First-principles data

| Crystal | Theory | Valence offset (film less substrate) [eV] | Conduction offset (film less substrate) [eV] |
|---|---|---|---|
| AlP (110) (F-43m)/Al2O3 (100) (C2/m) | r2SCAN+rVV10 with HSE06 band edges | 2.60 | -1.77 |